Q: What does HSE12s give for La4Sn2O (100) (I4/mmm) (slab thickness = 7.2 Å)?
A: The DOS within ~0.2 eV of E_F is 1.060 states/eV per atom.

Task: estimate the rev-vdW-DF2 result for Sc3Zr (P-6m2).
Answer: DOS within ~0.2 eV of E_F 1.939 states/eV per atom and Fermi-surface average of v_F 1.968 10⁵ m/s

Task: estimate the r2SCAN meta-GGA result for a (100)-oriented slab of Ta2Al3 (~9 Å thick, outermost Al replaced by Ru).
Answer: DOS within ~0.2 eV of E_F 0.607 states/eV per atom

Q: What does DFT-LDA give for a (001)-oriented slab of Au2Ga5 (roughly 10 angstroms thick, using the ordered phase's crystallographic axes, outermost gold atoms replaced by mercury)?
A: The DOS within ~0.2 eV of E_F is 0.347 states/eV per atom.